GaAl4P2As3 [Imm2], Vac_Al[0] (site 2 of 4), simulation box of 30 atoms by BEEF-vdW (remark: doubtful: the moment doesn't fit the electron count, so bands are partly filled on this k-mesh) -> total spin moment m_s of the cell 1.265 μ_B, largest local magnetic moment (spin contribution) 0.175 μ_B
MgAg2InF7 weberite, Ti_In, 1/4 substitution by GGA-PBEsol (remark: doubtful) -> total spin moment m_s of the cell 0.222 μ_B, largest local magnetic moment (spin contribution) 0.159 μ_B
epsilon-molybdenum trioxide, Y_Mo, 1/8 substitution by DFT-LDA -> total spin moment m_s of the cell 3 μ_B, largest local magnetic moment (spin contribution) 1.388 μ_B
GaAl3As4 [P3m1], Vac_As[0] (site 4 of 8), simulation box of 64 atoms by DFT-LDA (remark: doubtful) -> total spin moment m_s of the cell 0.311 μ_B, largest local magnetic moment (spin contribution) 0.024 μ_B
montroydite (HgO) [Pnma], Co substituting for Hg, 1 in 16 by PBEsol+SOC -> total spin moment m_s of the cell 2.995 μ_B, largest local magnetic moment (spin contribution) 2.463 μ_B, largest absolute orbital contribution to an atom's magnetic moment 0.227 μ_B
glaserite-type K3NaMo2O8 [P-3m1], F_i[0], simulation box of 42 atoms by GGA-PBEsol -> total spin moment m_s of the cell 1 μ_B, largest local magnetic moment (spin contribution) 0.368 μ_B
InAlPAs [Pmm2], neutral Al vacancy (next to 4 As), 32-atom cell by vdW-DF2 (remark: doubtful) -> total spin moment m_s of the cell 0.927 μ_B
calcium oxide, Sc_Ca, doped with 12.5% scandium by r2SCAN meta-GGA (remark: doubtful) -> total spin moment m_s of the cell 0.195 μ_B, largest local magnetic moment (spin contribution) 0.060 μ_B
NaGaGeS4 [I-4], B_Ge, 1/4 substitution by WC -> total spin moment m_s of the cell 1 μ_B, largest local magnetic moment (spin contribution) 0.112 μ_B
Gd2O3 [Ia-3], Lu substituting for Gd (site 1 of 2), 1 in 16 by GGA-PBEsol -> total spin moment m_s of the cell 105 μ_B, largest local magnetic moment (spin contribution) 6.852 μ_B
LiCa2NSe [P4/mmm], Li_Ca[0], simulation box of 40 atoms by r2SCAN meta-GGA (remark: doubtful: the moment doesn't fit the electron count, so bands are partly filled on this k-mesh) -> total spin moment m_s of the cell 0.505 μ_B, largest local magnetic moment (spin contribution) 0.096 μ_B
BaPdCl4 [Pbcn], Sb substituting for Pd, 1 in 4 by rVV10 -> total spin moment m_s of the cell 1.006 μ_B, largest local magnetic moment (spin contribution) 0.605 μ_B
In3PAs2 [P3m1], neutral As vacancy (site 1 of 4), 48-atom cell by r²SCAN+rVV10 (remark: doubtful: the moment doesn't fit the electron count, so bands are partly filled on this k-mesh) -> total spin moment m_s of the cell 0.556 μ_B, largest local magnetic moment (spin contribution) 0.039 μ_B
2H-BaNiO3 [P63/mmc], V substituting for Ni, 1 in 6 by r2SCAN meta-GGA -> total spin moment m_s of the cell 1 μ_B, largest local magnetic moment (spin contribution) 0.362 μ_B
Cu2CdSiS4 [Pmn2_1], Ge_Cu, 1/8 substitution by r²SCAN+D3(BJ) -> total spin moment m_s of the cell 1 μ_B, largest local magnetic moment (spin contribution) 0.295 μ_B
chalcopyrite-type CuPN2, Fe_P, 1/8 substitution by GGA-PBEsol (remark: doubtful: the moment doesn't fit the electron count, so bands are partly filled on this k-mesh) -> total spin moment m_s of the cell 0.875 μ_B, largest local magnetic moment (spin contribution) 0.447 μ_B
Sr2CrNbO6 [C2/m], Vac_O[0] (5-fold site), simulation box of 30 atoms by GGA-PBEsol (remark: not the ground state) -> total spin moment m_s of the cell 9 μ_B, largest local magnetic moment (spin contribution) 2.518 μ_B
gadolinium niobate [C2/c], Sn_Nb, 1/4 substitution by BEEF-vdW -> total spin moment m_s of the cell 27 μ_B, largest local magnetic moment (spin contribution) 6.754 μ_B
Sc3In2AlN6 [P2/m], C_N (next to 4 In and 2 Sc), doped with 8.33% carbon by DFT-LDA (remark: doubtful) -> total spin moment m_s of the cell 0.323 μ_B, largest local magnetic moment (spin contribution) 0.084 μ_B
SrMnF6 [R-3m], O substituting for F, 1 in 24 by GGA-PBEsol -> total spin moment m_s of the cell 11 μ_B, largest local magnetic moment (spin contribution) 2.475 μ_B
zinc-blende ZnS [F-43m], Co_Zn, doped with 25% cobalt by AM05+U+SOC -> total spin moment m_s of the cell 2.996 μ_B, largest local magnetic moment (spin contribution) 2.628 μ_B, largest absolute orbital contribution to an atom's magnetic moment 0.259 μ_B
K2CdSn [Cmcm], Vac_Sn[0], simulation box of 32 atoms by r2SCAN meta-GGA (remark: doubtful: the moment doesn't fit the electron count, so bands are partly filled on this k-mesh) -> total spin moment m_s of the cell 0.746 μ_B, largest local magnetic moment (spin contribution) 0.048 μ_B
CoI3 [C2/m], Te_I (site 1 of 2), 1/24 substitution by PBEsol+SOC -> total spin moment m_s of the cell 0.946 μ_B, largest local magnetic moment (spin contribution) 0.214 μ_B, largest absolute orbital contribution to an atom's magnetic moment 0.062 μ_B
Ru2IrCo2 [R3m], Au substituting for Co (next to 6 Co and 6 Ru), 25% Au by SOGGA11 (remark: doubtful) -> total spin moment m_s of the cell 2.687 μ_B
sanmartinite (zinc tungstate), Fe_Zn, 1/4 substitution by r2SCAN meta-GGA -> total spin moment m_s of the cell 4 μ_B, largest local magnetic moment (spin contribution) 3.546 μ_B
Sc2S3 [Fddd], Sn substituting for S (site 1 of 2), 1 in 24 by rMS-RPBEl -> total spin moment m_s of the cell 1.999 μ_B, largest local magnetic moment (spin contribution) 0.532 μ_B
Y4S3O4 [Amm2], As_O (site 2 of 3), 1/12 substitution by rev-vdW-DF2 (remark: doubtful) -> total spin moment m_s of the cell 0.110 μ_B, largest local magnetic moment (spin contribution) 0.036 μ_B
wolframite-type scandium tantalate, Lu_Ta, doped with 25% lutetium by LAK -> total spin moment m_s of the cell 2 μ_B, largest local magnetic moment (spin contribution) 0.556 μ_B
VCrPd14 [P4/mmm], Va_Pd[0] (site 5 of 5), simulation box of 32 atoms by r2SCAN meta-GGA (remark: doubtful) -> total spin moment m_s of the cell 7.801 μ_B
InAlB4N6 [P3m1], Ge substituting for B (site 1 of 4), 25% Ge by HSE06 hybrid DFT (remark: doubtful) -> total spin moment m_s of the cell 0.250 μ_B, largest local magnetic moment (spin contribution) 0.071 μ_B
IGZO [R3m], Nb_Zn, 1/4 substitution by r2SCAN meta-GGA (remark: doubtful: the moment doesn't fit the electron count, so bands are partly filled on this k-mesh) -> total spin moment m_s of the cell 1.905 μ_B, largest local magnetic moment (spin contribution) 1.065 μ_B
Si2CN4 [Aea2], Mn substituting for Si, 12.5% Mn by AK13 -> total spin moment m_s of the cell 3 μ_B, largest local magnetic moment (spin contribution) 2.875 μ_B